DFT results

ωB97X-D3(BJ) predicts that gaseous TiCl3(SMe) (name: trichloro(methanethiolato)titanium) has a widest Cl–Ti–S angle of 109 deg.

ωB97X-D3(BJ) gives gaseous TiCl3(StBu) (name: (tert-butanethiolato)trichlorotitanium) a widest Cl–Ti–S angle of 111 deg.